{"formula": "Sr3HfTi2O9", "sg": "Cmmm", "xc": "DFT (PBEsol)", "a-axis length [Å]": 5.596, "unit-cell edge length b [Å]": 16.79, "c-axis length [Å]": 3.984}